Computed values

B5NAs4 (Imm2); PBEsol; lowest optical-branch frequency at the BZ center (negative for an imaginary mode): -278.4 1/cm
sodium gallium arsenide NaGaAs (C2/m), at 3 GPa; HSE06; longest Na bond length in the first coordination shell: 2.916 Å; volume change: -6.944 %
C49 titanium disilicide, +4.5% uniaxial strain along [001], other dimensions held; PET-OMat-S (machine-learned potential) (remark: without LO-TO splitting); highest phonon wavenumber at q = 0 (without LO–TO splitting): 404 1/cm
Ga₂BaPo₄ (I422); PBEsol; formation energy per atom: -0.54 eV atom⁻¹
Zr₂Zn₂GaSn intermetallic (P-6m2); HSEsol; volume per atom: 17.9 Å³ per atom
Mg₂AsPS₆ (R3); LDA+SOC; calculated direct gap E_g,dir: 1.970 eV
TiZr₂GeO₈ (Pmmm); r²SCAN+SOC; volume per atom: 11.5 Å³ per atom
Cu3Au-type Cu₃Pt, +2.4% biaxial strain in the (001) plane, other dimensions held; r2SCAN; lowest optical-branch frequency at the BZ center (negative for an imaginary mode): 123.8 1/cm
In₅Ga₂P₃Bi₄ (R3m); r2SCAN; ρ: 6.269 g/cc; mean nearest-neighbour distance: 2.672 Å; a-axis length: 4.413 Å; unit-cell edge length c: 77.37 Å; average Bi-site bond length (4 nearest neighbors): 2.833 Å
Sb2O2S (P21/m); MACE-MPA-0+D3(BJ) (machine-learned potential); volume per atom: 20.1 Å³ per atom
BaAgSn intermetallic (P-6m2); OFR2; mean Fermi velocity ⟨v_F⟩: 5.008 10⁵ m/s
ScTiMn₄ intermetallic (F-43m); LDA (VWN) (remark: doubtful); electronic DOS in a window of about ±0.2 eV centered on the Fermi energy: 1.392 states/eV per atom; spin polarization near E_F: 51.23 %; maximum local spin moment: 1.154 μ_B
C15 Co₂Ti; r2SCAN; formation energy per atom: -0.15 eV atom⁻¹
lithium barium copper antimonide LiBa₂CuSb₂ (P-6m2); r2SCAN; volume per atom: 30.5 Å³ per atom
Mn₃Fe intermetallic (Pm-3m); PBEsol; formation energy per atom: 0.01 eV atom⁻¹
LaPd₂Sn₂ intermetallic (C2/m); HSE06; volume per atom: 23.0 Å³ per atom